RbCr2HfO8 (C2/m) by r2SCAN+U -> magnetisation 0.055 T, spin polarisation at Fermi level 100 %
Ca₂Pt₂ZnIn₃ (Cm) by DFT-r2SCAN -> electrons per atom (filled shells, In 5p) 2.5, band centre from the Fermi level (filled shells, In 5p) -2.86 eV
Ca₃Pd₅Ga₂ (P4/mbm) by DFT-r2SCAN -> states at the Fermi level per eV per atom of its element (Ca 3d) 0.24, states at the Fermi level per eV per atom of its element (Pd 4d) 0.14, states at the Fermi level per eV per atom of its element (Ga 4s) 0.061, states at the Fermi level per eV per atom of its element (Ga 4p) 0.35
C₁₄H₁₄O₃ (P1̄) by r2SCAN+rVV10 -> volume 8.3 Å³ per atom
Sc2CoZn16 (R3m) by DFT-r2SCAN -> largest spin moment within a sphere 1.67 μB
PdAsTe₄ (P2/m) by r2SCAN+rVV10 -> mean Bader basin volume (Pd) 17.7 Å³, mean Bader basin volume (As) 19.3 Å³, mean Bader basin volume (Te) 31.1 Å³
KCN4HO5 (Cc) by DFT-r2SCAN -> field gradient Vzz (K) -1.89 ×10²¹ V/m², field gradient's asymmetry (K) 0.74, quadrupole coupling size (K) 2.76 MHz, highest NQR line (K) 1.50 MHz, field gradient Vzz (C) 2.41 ×10²¹ V/m², field gradient's asymmetry (C) 0.97
CrNiP2 (Pmc21) by DFT-r2SCAN -> elastic constant (C11) 202 GPa, elastic constant (C12) 81.2 GPa, elastic constant (C13) 74.9 GPa, elastic constant (C22) 284 GPa, elastic constant (C23) 96.8 GPa, elastic constant (C33) 324 GPa